## K2HOCl (P21/m)
TM results
electron effective mass m*: 0.47 m₀

## La3Fe2Cu2Si4 (Immm), neutral B interstitial, 33-atom cell, from the pure elements
SevenNet-l3i5 (machine-learned potential) results
formation enthalpy: 1.21 eV

## CdGaAsS (R3m, No. 160)
r²SCAN results
formation enthalpy: -0.63 eV atom⁻¹

## Co$_2$Zn$_2$Ga (P4/mbm, No. 127), (100)-oriented surface, 8.8 Å thick film
PBEsol results
mean distance to the closest neighbouring atom: 2.335 Å
height difference between the highest and lowest nuclei in the film: 7.377 Å
minimum distance between any two atoms: 2.222 Å

## Li2MnZrSe4 (P2/m), neutral Mn-on-Li antisite (site 1 of 2), 32-atom cell
r²SCAN results
remark: not the ground state
density of states within about 0.4 eV of the Fermi energy: 0.120 states/eV per atom
spin polarization ratio near the Fermi energy: -26.75 %
net spin magnetization integrated over the cell: 24.2 μ_B
maximum local spin moment: 4.524 μ_B

## CuInTe2 (Pmn21)
PET-OMat-S+D3(BJ) (machine-learned potential) results
formation enthalpy: -0.15 eV atom⁻¹
experimental value: CuInTe2 (I-42d): formation enthalpy = -107.1 kJ/mol, or -0.2775 eV/atom

## SnGe6 (P-1), neutral Ge vacancy (site 4 of 6), 28-atom cell
PBEsol results
remark: doubtful: a label or description may not fit the structure that was computed
mean outward displacement of first-shell atoms from the defect site: -0.587 Å

## Au$_3$InGaSb, (100)-oriented film, with a thickness of about 8 Å, orientation given in the ordered crystal's own axes
PBEsol results
unit cell dimension a: 3.863 Å
lattice parameter b: 8.148 Å
mean distance to the closest neighbouring atom: 2.679 Å
thickness between the outermost atoms: 7.088 Å

## Nb$_7$Ir$_6$ (R$\bar{3}$m, No. 166), (10$\bar{1}$1)-oriented surface, 4.5 Å thick film
v2-sregTM results
density of states within about 0.2 eV of the Fermi energy: 1.439 states/eV per atom

## CrPS$_3$Te, substitutional zinc impurity at the chromium site in a sheet, site fraction 1/6
HISS results
electron affinity: 6.38 eV

## Sr$_2$Au$_4$AgZn$_3$ (C222, No. 21), substitutional cobalt impurity at the zinc site (5-fold site), site fraction 1/9
r²SCAN results
density of states within about 0.4 eV of the Fermi energy: 0.388 states/eV per atom
spin polarization ratio near the Fermi energy: -3.49 %
net spin magnetization integrated over the cell: 1.922 μ_B
maximum local spin moment: 1.985 μ_B

## Sc$_6$NiGa$_5$ (Cmmm, No. 65), (010)-oriented surface, 6.9 Å thick film
PET-OMat-S (machine-learned potential) results
γ$_{surf}$: 1.12 J m⁻²